formula & symmetry & method & result \\
\hline
BaCaAgZn & #216 & DFT-r2SCAN & orbital-resolved DOS at E_F for Ba 5d (eV⁻¹ per Ba atom) 1.19; orbital-resolved DOS at E_F for Ca 3d (eV⁻¹ per Ca atom) 0.71; orbital-resolved DOS at E_F for Ag 4d (eV⁻¹ per Ag atom) 0.043; orbital-resolved DOS at E_F for Zn 3d (eV⁻¹ per Zn atom) 0.005 \\
BaPt5Sn2 & #71 & DFT-r2SCAN & orbital-resolved DOS at E_F for Ba 5d (eV⁻¹ per Ba atom) 0.44; orbital-resolved DOS at E_F for Pt 5d (eV⁻¹ per Pt atom) 0.47; orbital-resolved DOS at E_F for Sn 5s (eV⁻¹ per Sn atom) 0.051; orbital-resolved DOS at E_F for Sn 5p (eV⁻¹ per Sn atom) 0.50 \\